DFT results

ωB97X-D3(BJ) run on gaseous Si(OH)2(OEt)2⁺, doublet, cation of: diethoxydihydroxysilane finished: lowest Hirshfeld spin population on one ethoxo ligand = 0.07, highest Hirshfeld spin population on one ethoxo ligand = 0.91
ωB97X-D3(BJ) run on gaseous SiH(OEt)3⁺, doublet, cation of: triethoxysilane finished: lowest Hirshfeld spin population on one ethoxo ligand = 0.01, highest Hirshfeld spin population on one ethoxo ligand = 0.91